At the HSE06-D3(BJ) on r²SCAN+rVV10 geometries level, a bilayer of MoSSe (S-Mo-Se from the bottom) in AbA AcA stacking (site order: bottom to top, uppercase = anion) (remark: not checked against measurements; sensitive to the layer spacing, which this method didn't relax) shows a ΔE relative to AbA BaB stacking of 122.34 meV per unit cell.